At the GGA-PBEsol level, the band of the wag of CH2 bonded to C and Si (mixed with the rock of CH3 bonded to C; one mode per cell) at the reacting site after the step O-H* + Si(nPr)(OMe)3 → O-Si(nPr)(OMe)2* + MeOH on α-cristobalite SiO$_2$(101) surface with 4.9 single silanol groups per nm² (1.6 nm² surface cell) (remark: not checked against measurements; the product may have lower forms; rough, from few k-points) shows an integrated IR absorption intensity per cell, summed over both in-plane polarisations of 29 km/mol.